First-principles data

At the r2SCAN+rVV10 level, rhombohedral Se9Te3 in No. 146 shows a density ρ of 5.20 g cm⁻³, a formation energy with respect to competing phases of 28 meV/atom and a cohesive energy of 2.63 eV atom⁻¹.
According to r2SCAN+U, monoclinic B2CoCrO6 in No. 13 has a formation enthalpy of -2.21 eV atom⁻¹.